DFT results

* clean (100) surface of TiN, reaction [C4H9S]* + Mo(CO)6 → [C4H9S]Mo(CO)5* + CO at a full inhibitor layer of butanethiol (bound by BuSH → C4H9S* + ½ H2; 5.6 per nm²), 1.78 nm² cell: optB88-vdW//r2SCAN+rVV10 (remark: not checked against measurements; from a constrained structure, not a true saddle; its electronic state is in doubt; the reference layer relaxed to a lower form) transition-state energy relative to the adsorbed state 5.21 eV
* amorphous HfO2 with 6.7 OH per nm², reaction C6H9* + H2O → BuCCH + OH* at a full inhibitor layer of 1-hexyne (bound by BuCCH + OH* → C6H9* + H2O; 5.0 per nm²), 1.19 nm² cell: optB88-vdW//r2SCAN+rVV10 (remark: r2SCAN+rVV10 missed its lab check on layers' densities and losses; one patch of a glass that a learned potential made; other bonds change too; the reference surface relaxed to a lower form) transition-state energy relative to the adsorbed state 0.75 eV, E<sub>TS</sub> − E(separated reactants) -0.15 eV, energy of the adsorbed products relative to the separated reactants -1.04 eV, E(separated products) − E(separated reactants) -0.51 eV, desorption energy of the gaseous by-product 0.53 eV